1. RhSb2 (rhodium diantimonide) (space group P2_1/c, No. 14), (11-1) face: DFT-r2SCAN workfunction 4.52 eV